Computed values

Q: What does r2SCAN+rVV10 give for the reaction SiH2(NEt2)2 → C8H21N2Si* + H* (by C-H scission; SiH2(NEt2)2 = bis(diethylamino)silane) on bare Mo(110) (1.12 nm² cell)?
A: The C–H separation at the saddle point for the bond that breaks is 1.53 Å and the lower limit of the transition-state imaginary frequency is 1173 1/cm.

Q: What does LDA give for O-deficient, Tm-doped monoclinic ZrO2 (P21/c), 12.5% of cation sites holding Tm and 3.12% of O sites empty for charge neutrality (cell and ions relaxed to zero stress, single Zr28Tm4O62 SQS cell)?
A: The one third of the trace of the static dielectric tensor at fixed strain is 18.3, the lowest principal static dielectric constant at constant strain is 16.0, the second-largest principal static permittivity at constant strain is 18.6 and the largest eigenvalue of the static dielectric tensor at fixed strain is 20.3.

Q: What does r²SCAN give for (111) cleavage with He occupying interstitial sites on the fracture plane in aluminium (Fm-3m) (Γ_He = 3.63 nm⁻² (1 per 4 primitive 2D cells), cell charge q = 0, cleaved between atomic planes spaced by 2.30 Å) (remark: not checked against measurements; the guests by themselves already part the crystal)?
A: The W_sep(with He) − W_sep(pure) per He atom for rigid cleavage is -2.27 eV, the σ_max of the rigid traction–separation curve is 3.26 GPa and the peak traction change Δσ_max/σ_max,0 relative to the pure crystal is -76.0 %.

Q: What does GGA-PBEsol give for interstitial In in monoclinic HfO2 (P21/c) (in the lowest form on its migration path) (remark: a rival form or path lies close; not checked against measurements)?
A: The algebraically smallest eigenvalue of P_ij, the elastic dipole tensor, in the +3 charge state with E_F at the valence-band edge (positive if the crystal expands) is 5.0 eV, the elastic dipole tensor, middle principal component, q = +3, E_F at VBM, positive if the defect expands the lattice is 18.0 eV and the P_1 in the +3 charge state for E_F = E_v (elastic dipole principal values ordered P_1 ≥ P_2 ≥ P_3, positive for dilatation of the crystal) is 28.0 eV.

Q: What does r2SCAN+rVV10 give for one Ir atom on defect-free freestanding single-layer 1T-TiS2 (remark: this method missed its lab check)?
A: The binding energy at the most stable site, relative to the free atom (positive = bound) is 5.47 eV, the transition-state energy for penetration relative to the free atom is -4.03 eV, the energy relative to bulk Ir at its deepest site is 2.11 eV and the ΔE_TS for passing through the sheet (ref. bulk Ir) is 3.55 eV.

Task: estimate the r2SCAN + T-matrix and Boltzmann transport result for the B_{i} defect in carbon (Fd-3m) (net charge +1 per defect, number density 1 x 10^20/cm^3, scattering by free charge carriers excluded) (remark: this method missed its lab check on dopants that give free carriers).
Answer: κ_L reduction at 300 K 76 % and additional thermal resistivity at 300 K 1.3 m K/kW

Task: estimate the one-shot HSE06 on r2SCAN+rVV10 orbitals and geometries result for a free-standing (101) film of 7 cation layers cut from polar orthorhombic (Pca21) Hf0.5Zr0.5O2 (polar axis c, Hf and Zr in alternate planes, bare) (remark: this method missed its lab check; the k-mesh can miss a band edge).
Answer: ionisation energy from the bulk band edge (polarisation's positive face) 6.42 eV and bulk-referenced IP on the negative side of the polarization 8.33 eV

Q: What does r2SCAN+rVV10 give for adsorbed O2 on clean Pnma NiSi(010), with b the shortest cell edge (non-dissociative adsorption, θ = 0.89 nm⁻²) (remark: the thin slab distorts; the surface is metastable, as it has a lower form; at best metastable, as a reacted form is lower in r2SCAN+rVV10)?
A: The distortion energy of the surface on adsorption is 0.27 eV, the adsorbate deformation energy is 1.75 eV, the adsorbate-surface interaction energy relative to the deformed fragments is -5.39 eV, the ΔE_c,nl on adsorption (nonlocal dispersion term) is -0.15 eV, the zero-point vibrational energy difference upon adsorption is 0.04 eV and the highest adsorbate harmonic frequency is 732 1/cm.

Q: What does HSE06 give for the Co_{i} defect in cubic strontium titanium oxide (remark: a lower state may be missing; less sure for a partly filled d or f shell; the host's gap is unsure; this method missed its lab check)?
A: The (+3/+2) thermodynamic transition level above the valence band edge is 1.45 eV, the (+3/+2) thermodynamic transition level below the conduction band edge is 1.88 eV, the (+2/+1) thermodynamic transition level above the valence band edge is 2.91 eV and the (+2/+1) thermodynamic transition level below the conduction band edge is 0.42 eV.

Task: estimate the scalar-relativistic r2SCAN result for a two-atom system of uncharged Mn and Pt in free space (lowest state found, referenced to the free atoms) (remark: not checked against measurements; lacks spin-orbit coupling, which matters here).
Answer: energy relative to the separated atoms at R = 1.6 Å 4.887 eV, energy relative to the separated atoms at R = 1.8 Å -0.895 eV and energy relative to the separated atoms at R = 2 Å -2.965 eV

Task: estimate the r2SCAN+rVV10//rev-vdW-DF2 result for Rh(CH3)F5* → RhF5* + CH3* on Al/Rh-terminated RhAl(110) (remark: the same calculation in rev-vdW-DF2 missed its lab check; the barrier may be far too high, as the path may not begin at the reactant's lowest pose; only an estimate, as no saddle converged).
Answer: reaction barrier measured from the adsorbed reactant 0.31 eV

Task: estimate the GGA-PBEsol result for the band of the antisymmetric Si-H stretch of SiH3 bonded to Ge (2 modes per cell) at the reacting site after the step SiH3Cl(g) → SiH3* + Cl* (at the two atoms of one dimer (bare Ge and bare Ge)) on otherwise H-passivated Si(001)-(2×1) surface (supercell cross-section 2.4 nm²) (remark: the product may have lower forms).
Answer: mean length of the bonds involved in the stretch 1.497 Å

Task: estimate the LC-ωPBE-D3(BJ)/SMD//B3LYP-D4 result for the hydrolysis in liquid water of the Si–C linkage of a Si(OH)2F-CH3 cluster representing a low-dielectric-constant organosilicate (direct pathway with no adduct intermediate, in pure water, 3 extra water molecules treated explicitly) (remark: this method missed its lab check).
Answer: Gibbs free energy of activation ΔG‡ at 25 °C for the greatest climb from the reactants or any previously reached minimum 184.3 kJ mol⁻¹ and log10(k_Eyring/s⁻¹) per bond at 25 °C in pure water -19.5

Q: What does rev-vdW-DF2 give for the reaction Sc(acac)3(g) + 3 [Al(N(CH3)2)3]2(g) → Al3Sc(s) + 3 Al(N(CH3)2)2(acac)(g) + 12 CH3NCH2(g) + 6 H2(g) (acac: acetylacetonate) (remark: this method missed its lab check, putting depositions too far uphill)?
A: The electronic energy change of the reaction, ΔE is 21.54 eV, the Gibbs free energy of reaction at 200 °C and 1 bar partial pressure of each gas is 6.25 eV, the Gibbs free energy of reaction at 300 °C and 1 bar partial pressure of each gas is 3.56 eV and the Gibbs free energy of reaction at 400 °C and 1 bar partial pressure of each gas is 0.86 eV.

Q: What does rev-vdW-DF2 give for the elementary step CHCHCHCHCHO* + * → CHCHCHCCHO* + H* on Ir(111) (remark: not checked against measurements)?
A: The reaction energy relative to isolated adsorbed species, without coadsorbate interactions is -0.20 eV.

Task: estimate the CCSD(T)//PBE0-D3(BJ) result for the gas-phase reaction CH3C(CH2)CCH → CH2CCCH + CH3.
Answer: heat of reaction, ΔH, at 298 K 384.5 kJ mol⁻¹

Task: estimate the CCSD(T)//PBE0-D3(BJ) result for the gas-phase reaction HCHO → CO + H2 (remark: the same calculation in ωB97M-V missed its lab check on main-group barriers).
Answer: activation enthalpy ΔH‡ at 298 K, one step 341.6 kJ mol⁻¹

Q: What does RPBE//rev-vdW-DF2 give for further H atom added to Rh(111) with an existing H coverage of 7.9 atoms nm⁻² (cell cross-section 1.01 nm^2) (remark: the same calculation in rev-vdW-DF2 missed its lab check on clean surfaces)?
A: The formation energy with H2(g) as the reference state is -0.32 eV and the adsorption energy difference from the bare surface (positive if weaker) is 0.06 eV.

Task: estimate the transition-state theory with Eckart tunneling on PBE0-D3(BJ)//ωB97X-D3(BJ) result for the gas-phase abstraction Ru(EtCp)(dmpd) + CH3 → Ru(cyclo[C(CH2CH2)CHCHCHCH])(dmpd) + CH4 (dmpd: 2,4-dimethylpentadienyl) (remark: not checked against measurements).
Answer: log10 k at 100 °C (high-pressure limit, k in cm³ molecule⁻¹ s⁻¹) -19.1, log10 k at 200 °C (high-pressure limit, k in cm³ molecule⁻¹ s⁻¹) -18.0, log10 k at 300 °C (high-pressure limit, k in cm³ molecule⁻¹ s⁻¹) -17.1 and log10 k at 400 °C (high-pressure limit, k in cm³ molecule⁻¹ s⁻¹) -16.6

Q: What does r2SCAN with HSE06 band edges give for the S_{As} defect in cubic boron monoarsenide (remark: this method missed its lab check)?
A: The (+1/0) thermodynamic transition level above the valence band edge is 1.62 eV and the (+1/0) thermodynamic transition level below the conduction band edge is 0.21 eV.

Task: estimate the PBE0-D3(BJ)//ωB97X-D3(BJ) result for gaseous Re(NH2) (name: amidorhenium) (remark: not checked against measurements).
Answer: IE_v 7.02 eV, adiabatic IP 6.97 eV and vertical electron affinity EA_v 0.56 eV

Task: estimate the r2SCAN ΔSCF on r2SCAN+rVV10 geometries result for a C atom (in C2H7AlN; bonded to 2 H, C and Al) of the adsorbed product of the step O-AlEt2* + NH3 → O-AlEt(NH2)* + C2H6 (earlier: AlEt3 monomer binds at O-H and loses Et as C2H6) on α-cristobalite SiO2(101) with 4.9 single silanols per nm² (coverage 0.61 per nm²) (remark: not checked against measurements; the product may have lower forms).
Answer: carbon 1s core-electron binding energy shift (ΔCEBE) from C bonded to 2 H, C and Al in an isolated Al(C₂H₅)₃ molecule -0.38 eV, initial-state part of the C 1s shift (relative to C bonded to 2 H, C and Al in gaseous AlEt3) 0.05 eV and final-state (screening) part of the C 1s shift (relative to C bonded to 2 H, C and Al in gaseous AlEt3) -0.43 eV

Q: What does r2SCAN+rVV10 give for a freestanding (-111)-oriented monoclinic ZrO2 (P21/c) thin film with a thickness of 5 cation layers (adsorbate-free) (remark: not checked against measurements)?
A: The surface stress component parallel to the 6.76 Å lattice vector (positive = tensile) is 3.60 N/m, the transverse surface stress (90° to the 6.76 Å cell axis, tensile > 0) is 2.16 N/m and the abs. shear surface stress (along the 6.76 Å cell axis) is 0.15 N/m.

Q: What does RPBE at r2SCAN's lattice give for C on Si's site next to interstitial H in beta-Si3N4 (P63/m) (charge +1, C1 symmetry)?
A: The d(H–N) at the defect is 1.014 Å, the d(H···N) from the defect H to the closest acceptor it faces is 1.994 Å and the average distance between the defect C atom and 3 neighboring N atoms is 1.398 Å.

Q: What does r2SCAN-D4/SMD//B3LYP-D4 give for the breaking of the Ge-O bond in a cluster model of GeO2, GeCl(OH)2-OGeH3, on reaction with OH⁻ in the aqueous phase (3 additional explicit waters, etchant concentration 1 mol/L, associative mechanism, alternative to the lowest-energy path located) (remark: this method missed its lab check)?
A: The Gibbs free energy of activation ΔG‡ at 25 °C for the greatest climb from the reactants or any previously reached minimum is 51.7 kJ mol⁻¹.

Q: What does B2GP-PLYP-D3(BJ)//ωB97X-D3(BJ) give for gaseous InMe2(CH2Ph) (name: (benzyl)dimethylindium) (remark: not checked against measurements)?
A: The IE_v is 7.72 eV, the AEA is 0.55 eV and the anion vertical detachment energy is 1.20 eV.

Task: estimate the r2SCAN with half a core hole result for an O atom (neighbours Ga at 1.82 Å (which has 4 O), In at 2.19 Å (5 O), In at 2.22 Å (5 O)) in reduced-density amorphous InGaZnO4 (ρ = 4.75 g cm⁻³) (pristine, quenched model 4, 1 eV broadening, energies calibrated against the measured ZnO peak) (remark: not checked against measurements; a learned potential made the glass).
Answer: O K-edge XANES peak height (absolute cross section, peak 1 of 3) 0.93 Mb, O K-edge XAS intensity at the top of peak 2 of 3 (as a cross section) 1.06 Mb and O K-edge absorption cross section at the 3rd of 3 peaks 0.51 Mb

Q: What does r²SCAN give for the H_{i} defect in aluminium arsenide?
A: The shortest H–As bond length, q = +1 is 1.56 Å and the shortest H–Al bond length, q = -1 is 1.84 Å.

Q: What does PBE0-D3(BJ)//ωB97X-D3(BJ) give for the gas-phase dissociative ionization e⁻ + SnMe2Et → SnMeEt + CH3⁺ + 2 e⁻ (remark: not checked against measurements)?
A: The minimum energy thermochemically required for the reaction at 0 K is 11.69 eV.

Task: estimate the transition-state theory on rev-vdW-DF2//r2SCAN+rVV10 result for the reaction Ru(EtCp)2 → C14H17Ru* + H* (by C-H scission; Ru(EtCp)2 = bis(ethylcyclopentadienyl)ruthenium) at a full inhibitor layer of butanal (bound by butanal → C4H7O* + ½ H2; 3.8 per nm²) on pristine Ru(0001) (10 Pa gas pressure, 1.57 nm² cell) (remark: not checked against measurements; assumes that the H is carried off; the inhibitors move aside, over an unknown barrier; with estimated vibrations).
Answer: log10 of the net rate per site in s⁻¹ at 150 °C, ignoring competing reactions -10.0, log10 of the net rate per site in s⁻¹ at 250 °C, ignoring competing reactions -8.4 and log10 of the net rate per site in s⁻¹ at 350 °C, ignoring competing reactions -7.3

Task: estimate the GGA-PBEsol result for C-for-Si substitution at the CSL interface of tetragonal MoSi2(110) and TiN(111) (Ti-terminated) (area per solute 0.71 nm², supercell with 4:9 surface cells, rotation angle 0.1°, in-plane strains in TiN of 0.9% and 0.6%) (remark: the same calculation in r2SCAN missed its lab check; an idealized interface, with no sites tried inside the TiN; the conductor would break within itself first).
Answer: Rice-Wang embrittlement energy per solute atom, signed negative for embrittlers and positive for cohesion enhancers, solute ending up on the TiN fracture surface -0.46 eV

Q: What does ωB97M-V//r2SCAN+rVV10 give for the reaction OH* + aniline → NHPh* + H2O on amorphous Si2N2O with surface coverages of 1.7 nm⁻² for NH2, 3.4 nm⁻² for OH and 3.4 nm⁻² for NH (simulation cell cross-section 1.18 nm²) (remark: r2SCAN+rVV10 missed its lab check on barriers; its edge-sharing tetrahedra may be unusually reactive; one patch of a glass that a learned potential made; the slab has a lower form)?
A: The energy barrier with respect to the adsorbed state is 1.79 eV and the apparent activation energy relative to the separated reactants is 0.95 eV.